Computed values

## Mn3 Se6 Ti1 (No. 146)
r²SCAN results
averaged Mn self-IFC: 91 N/m
averaged Ti self-IFC: 81 N/m
averaged Se self-IFC: 88 N/m

## FeVSbO6 (P42nm)
r2SCAN+U results
Fe RMS displacement per axis at 0 K: 0.038 Å
V RMS displacement per axis at 0 K: 0.037 Å
Sb RMS displacement per axis at 0 K: 0.028 Å
O RMS displacement per axis at 0 K: 0.052 Å